Calculated properties

Calculations on Ni₂ScTaO₆ (nickel scandium tantalum oxide) (R3) (T/K = 600) with r²SCAN+U yield a cubic anharmonic force as a percentage of the harmonic force at classical thermal displacements of 22, a percentage share of four-phonon interactions in the scattering of heat-conducting phonons of 7 and a percent of lattice heat conduction due to interband phonon tunneling of 12.
With r²SCAN+U, we obtain for La2FeGaO6 (P21/c) (at 300 K) a cubic anharmonic force as a percentage of the harmonic force at classical thermal displacements of 14, a percentage share of four-phonon interactions in the scattering of heat-conducting phonons of 6 and a percent of lattice heat conduction due to interband phonon tunneling of 12.
With DFT (r2SCAN), we obtain for Zr₂Ru₃Sb₂ (zirconium ruthenium antimonide) (R3m) (T/K = 300) a cubic anharmonic force as a percentage of the harmonic force at classical thermal displacements of 12, a percentage share of four-phonon interactions in the scattering of heat-conducting phonons of 5 and a percent of lattice heat conduction due to interband phonon tunneling of 1.
Calculations on CaZnOSe (P63mc) (at 300 K) with DFT (r2SCAN) yield a cubic anharmonic force as a percentage of the harmonic force at classical thermal displacements of 22, a percentage share of four-phonon interactions in the scattering of heat-conducting phonons of 12 and a percent of lattice heat conduction due to interband phonon tunneling of 2.
Calculations on Ca2NiTiO6 (R-3) (at 300 K) with r²SCAN+U yield a cubic anharmonic force as a percentage of the harmonic force at classical thermal displacements of 14, a percentage share of four-phonon interactions in the scattering of heat-conducting phonons of 25 and a percent of lattice heat conduction due to interband phonon tunneling of 26.
With DFT (r2SCAN), we obtain for Ca3GeN3 (R-3) (at 600 K) a cubic anharmonic force as a percentage of the harmonic force at classical thermal displacements of 23, a percentage share of four-phonon interactions in the scattering of heat-conducting phonons of 8 and a percent of lattice heat conduction due to interband phonon tunneling of 15.
Calculations on Ca₄BiNTe (Cmcm) (T/K = 300) with r²SCAN+rVV10 yield a cubic anharmonic force as a percentage of the harmonic force at classical thermal displacements of 16, a percentage share of four-phonon interactions in the scattering of heat-conducting phonons of 6 and a percent of lattice heat conduction due to interband phonon tunneling of 5.
Calculations on VO (vanadium oxide) (Pmmn) (T/K = 600) with r²SCAN+U yield a cubic anharmonic force as a percentage of the harmonic force at classical thermal displacements of 24, a percentage share of four-phonon interactions in the scattering of heat-conducting phonons of 12 and a percent of lattice heat conduction due to interband phonon tunneling of 1.